Calculated properties

r2SCAN+rVV10 gives LiGeSi2As3 in P6_3/m, no. 176 a calculated VBM–CBM gap of 1.34 eV.